Task: estimate the vdW-DF3-opt1 result for GaAl4As4Sb (I-4m2).
Answer: calculated band gap 0.84 eV

Q: What does HSE06 give for ZnScPdNi (F$\bar{4}$3m)?
A: The calculated band gap is 0.00 eV.

Q: What does PBEsol give for Au$_7$Al (I4/mmm)?
A: The calculated band gap is 0.00 eV.

Task: estimate the QSGW result for Ag$_5$S$_2$Cl (C2/m).
Answer: calculated band gap 2.40 eV

Task: estimate the vdW-DF result for MgCoPt$_2$B (P4/mmm).
Answer: calculated band gap 0.00 eV

Q: What does LDA+SOC give for FeCoAl$_2$ (P4/mmm)?
A: The calculated band gap is 0.00 eV.

Task: estimate the AM05 result for K2CuAgHf2S6 (Amm2).
Answer: calculated band gap 0.85 eV

Q: What does PBEsol give for CaSrTi$_2$O$_6$ (P4/mmm)?
A: The calculated band gap is 1.86 eV.

Task: estimate the PBEsol result for Fe2InSe2 (I4/mmm).
Answer: calculated band gap 0.00 eV

Task: estimate the DD-RSH-CAM result for barium selenide (P6$_3$mc).
Answer: calculated band gap 3.82 eV
When BaSe (NaCl structure, Fm-3m) is measured, the band gap is 3.42 eV (2 K, indirect, X-Gamma).

Task: estimate the LAK result for ZrPtS4 (P2/m).
Answer: calculated band gap 1.18 eV

Q: What does r2SCAN give for NaCu$_2$LaAs$_2$ (P$\bar{3}$m1) (cell parameters taken from NaCu$_2$LaP$_2$)?
A: The calculated band gap is 0.00 eV.

Task: estimate the HSE06 result for Pb$_2$ScO$_3$F (P4/nmm).
Answer: calculated band gap 3.12 eV

Task: estimate the HSE06 result for Mg$_5$ZnSe$_3$Te$_3$ (P3m1) (+1.5% (11$\bar{2}$0) biaxial strain, out-of-plane dimension fixed).
Answer: calculated band gap 2.37 eV

Task: estimate the WC result for MnGa$_2$Al$_6$ (P$\bar{6}$2m) (uniaxial [0001] strain of +2%).
Answer: calculated band gap 0.00 eV

Task: estimate the PBEsol result for Cs$_2$NaNbOF$_5$ (I4mm).
Answer: calculated band gap 0.00 eV